DFT results

Calculations on a-Ta-Hf-Y-O (cation ratio Ta:Hf:Y = 44:32:24) with r2SCAN+rVV10 (remark: a learned potential made the glass) yield a Cahill-Watson-Pohl minimum thermal conductivity at T = 300 K of 0.85 W/(m K), a κ_min (Cahill-Pohl, high-T limit) of 0.94 W/(m K), a longitudinal speed of sound of 4.60 km/s and a shear-wave velocity VS of 2.33 km/s. With r2SCAN+rVV10, we obtain for amorphous Si-doped Ta2O5 (5 cation % Si) (remark: a learned potential made the glass) a Cahill-Watson-Pohl minimum thermal conductivity at T = 300 K of 0.74 W/(m K), a κ_min (Cahill-Pohl, high-T limit) of 0.79 W/(m K), a longitudinal speed of sound of 3.86 km/s and a shear-wave velocity VS of 2.22 km/s. Calculations on amorphous Al50Si24Zr14Hf12 oxynitride with 9% N with r2SCAN+rVV10 (remark: a learned potential made the glass) yield a Cahill-Watson-Pohl minimum thermal conductivity at T = 300 K of 1.1 W/(m K), a κ_min (Cahill-Pohl, high-T limit) of 1.4 W/(m K), a longitudinal speed of sound of 6.20 km/s and a shear-wave velocity VS of 3.36 km/s. With r2SCAN+rVV10, we obtain for a-Al19.8Si19.1O47.7N13.4 (remark: a learned potential made the glass) a Cahill-Watson-Pohl minimum thermal conductivity at T = 300 K of 1.4 W/(m K), a κ_min (Cahill-Pohl, high-T limit) of 1.8 W/(m K), a longitudinal speed of sound of 7.59 km/s and a shear-wave velocity VS of 4.34 km/s. With r2SCAN+rVV10, we obtain for a-Al-Zn-P-O (cation ratio Al:Zn:P = 60:27:13) (remark: a learned potential made the glass) a Cahill-Watson-Pohl minimum thermal conductivity at T = 300 K of 1.2 W/(m K), a κ_min (Cahill-Pohl, high-T limit) of 1.5 W/(m K), a longitudinal speed of sound of 6.59 km/s and a shear-wave velocity VS of 3.51 km/s. With r2SCAN+rVV10, we obtain for a-IZO (Zn:In = 68:32) (remark: a learned potential made the glass) a Cahill-Watson-Pohl minimum thermal conductivity at T = 300 K of 0.91 W/(m K), a κ_min (Cahill-Pohl, high-T limit) of 1.0 W/(m K), a longitudinal speed of sound of 4.98 km/s and a shear-wave velocity VS of 2.42 km/s. Calculations on a-Zn-Ge-W-Al-O (cation ratio Zn:Ge:W:Al = 50:25:20:5) with r2SCAN+rVV10 (remark: a learned potential made the glass) yield a Cahill-Watson-Pohl minimum thermal conductivity at T = 300 K of 0.77 W/(m K), a κ_min (Cahill-Pohl, high-T limit) of 0.83 W/(m K), a longitudinal speed of sound of 4.06 km/s and a shear-wave velocity VS of 2.17 km/s. Calculations on amorphous germanium-sulfur (38 at.% Ge and 62 at.% S) with r2SCAN+rVV10 (remark: a learned potential made the glass; its conductivities tend to be high) yield a Cahill-Watson-Pohl minimum thermal conductivity at T = 300 K of 0.40 W/(m K), a κ_min (Cahill-Pohl, high-T limit) of 0.41 W/(m K), a longitudinal speed of sound of 3.03 km/s and a shear-wave velocity VS of 1.73 km/s. With r2SCAN+rVV10, we obtain for a-La-Al-Ta-O (cation ratio La:Al:Ta = 55:40:5) (remark: a learned potential made the glass) a Cahill-Watson-Pohl minimum thermal conductivity at T = 300 K of 0.84 W/(m K), a κ_min (Cahill-Pohl, high-T limit) of 0.93 W/(m K), a longitudinal speed of sound of 4.95 km/s and a shear-wave velocity VS of 2.51 km/s. With r2SCAN+rVV10, we obtain for a-B-Si-Y-O (cation ratio B:Si:Y = 58:24:18) (remark: a learned potential made the glass) a Cahill-Watson-Pohl minimum thermal conductivity at T = 300 K of 1.1 W/(m K), a κ_min (Cahill-Pohl, high-T limit) of 1.2 W/(m K), a longitudinal speed of sound of 5.43 km/s and a shear-wave velocity VS of 3.11 km/s. Calculations on a-Si-K-P-O (cation ratio Si:K:P = 54:30:16) with r2SCAN+rVV10 (remark: a learned potential made the glass) yield a Cahill-Watson-Pohl minimum thermal conductivity at T = 300 K of 0.76 W/(m K), a κ_min (Cahill-Pohl, high-T limit) of 0.82 W/(m K), a longitudinal speed of sound of 4.37 km/s and a shear-wave velocity VS of 2.45 km/s. With r2SCAN+rVV10, we obtain for amorphous Bi-doped GeO2 (21 cation % Bi) (remark: a learned potential made the glass) a Cahill-Watson-Pohl minimum thermal conductivity at T = 300 K of 0.64 W/(m K), a κ_min (Cahill-Pohl, high-T limit) of 0.67 W/(m K), a longitudinal speed of sound of 3.50 km/s and a shear-wave velocity VS of 2.00 km/s. With r2SCAN+rVV10, we obtain for amorphous germanium-arsenic-selenium (20 at.% Ge, 46 at.% As and 34 at.% Se) (remark: a learned potential made the glass; its conductivities tend to be high) a Cahill-Watson-Pohl minimum thermal conductivity at T = 300 K of 0.33 W/(m K), a κ_min (Cahill-Pohl, high-T limit) of 0.33 W/(m K), a longitudinal speed of sound of 2.59 km/s and a shear-wave velocity VS of 1.44 km/s. Calculations on a-Si35.3Al4.4O26.5N33.8 with r2SCAN+rVV10 (remark: a learned potential made the glass) yield a Cahill-Watson-Pohl minimum thermal conductivity at T = 300 K of 1.5 W/(m K), a κ_min (Cahill-Pohl, high-T limit) of 2.0 W/(m K), a longitudinal speed of sound of 8.68 km/s and a shear-wave velocity VS of 5.02 km/s. With r2SCAN+rVV10, we obtain for a-(Si0.83Zr0.17)O2 (remark: a learned potential made the glass) a Cahill-Watson-Pohl minimum thermal conductivity at T = 300 K of 0.99 W/(m K), a κ_min (Cahill-Pohl, high-T limit) of 1.1 W/(m K), a longitudinal speed of sound of 5.57 km/s and a shear-wave velocity VS of 3.27 km/s. With r2SCAN+rVV10, we obtain for amorphous C61H26Si13 at 2.072 g/cm³ (remark: a learned potential made the glass) a Cahill-Watson-Pohl minimum thermal conductivity at T = 300 K of 1.7 W/(m K), a κ_min (Cahill-Pohl, high-T limit) of 2.6 W/(m K), a longitudinal speed of sound of 9.35 km/s and a shear-wave velocity VS of 5.31 km/s. With r2SCAN+rVV10, we obtain for a-B:H (20 at.% H, density 1.748 g/cm³) (remark: a learned potential made the glass; the alloy has partly unmixed) a Cahill-Watson-Pohl minimum thermal conductivity at T = 300 K of 1.8 W/(m K), a κ_min (Cahill-Pohl, high-T limit) of 3.0 W/(m K), a longitudinal speed of sound of 9.97 km/s and a shear-wave velocity VS of 6.22 km/s. With r2SCAN+rVV10, we obtain for a-Hf16.5Zr8.4Si6.6Al5.1O48.8N14.6 (remark: a learned potential made the glass) a Cahill-Watson-Pohl minimum thermal conductivity at T = 300 K of 1.0 W/(m K), a κ_min (Cahill-Pohl, high-T limit) of 1.2 W/(m K), a longitudinal speed of sound of 5.41 km/s and a shear-wave velocity VS of 2.88 km/s. Calculations on amorphous germanium-selenium-sulfur (16 at.% Ge, 57 at.% Se and 27 at.% S) with r2SCAN+rVV10 (remark: a learned potential made the glass; its conductivities tend to be high) yield a Cahill-Watson-Pohl minimum thermal conductivity at T = 300 K of 0.25 W/(m K), a κ_min (Cahill-Pohl, high-T limit) of 0.25 W/(m K), a longitudinal speed of sound of 2.14 km/s and a shear-wave velocity VS of 1.13 km/s. Calculations on a-Si0.108B0.452C0.441:H (7 at.% H, density 2.721 g/cm³) with r2SCAN+rVV10 (remark: a learned potential made the glass; the glass is under strong stress) yield a Cahill-Watson-Pohl minimum thermal conductivity at T = 300 K of 1.9 W/(m K), a κ_min (Cahill-Pohl, high-T limit) of 3.9 W/(m K), a longitudinal speed of sound of 12.5 km/s and a shear-wave velocity VS of 7.15 km/s. Calculations on a-In-Sn-Si-O (cation ratio In:Sn:Si = 56:26:18) with r2SCAN+rVV10 (remark: a learned potential made the glass) yield a Cahill-Watson-Pohl minimum thermal conductivity at T = 300 K of 0.93 W/(m K), a κ_min (Cahill-Pohl, high-T limit) of 1.0 W/(m K), a longitudinal speed of sound of 5.23 km/s and a shear-wave velocity VS of 2.58 km/s. With r2SCAN+rVV10, we obtain for amorphous germanium-silicon-selenium (48 at.% Ge, 12 at.% Si and 40 at.% Se) (remark: a learned potential made the glass; its conductivities tend to be high) a Cahill-Watson-Pohl minimum thermal conductivity at T = 300 K of 0.46 W/(m K), a κ_min (Cahill-Pohl, high-T limit) of 0.48 W/(m K), a longitudinal speed of sound of 3.41 km/s and a shear-wave velocity VS of 1.98 km/s. Calculations on amorphous antimony-tellurium-selenium-sulfur (22 at.% Sb, 32 at.% Te, 24 at.% Se and 22 at.% S) with r2SCAN+rVV10 (remark: a learned potential made the glass; its conductivities tend to be high) yield a Cahill-Watson-Pohl minimum thermal conductivity at T = 300 K of 0.26 W/(m K), a κ_min (Cahill-Pohl, high-T limit) of 0.27 W/(m K), a longitudinal speed of sound of 2.30 km/s and a shear-wave velocity VS of 1.24 km/s. With r2SCAN+rVV10, we obtain for amorphous Al80Sc12La8 oxide (remark: a learned potential made the glass) a Cahill-Watson-Pohl minimum thermal conductivity at T = 300 K of 1.3 W/(m K), a κ_min (Cahill-Pohl, high-T limit) of 1.6 W/(m K), a longitudinal speed of sound of 6.94 km/s and a shear-wave velocity VS of 3.77 km/s.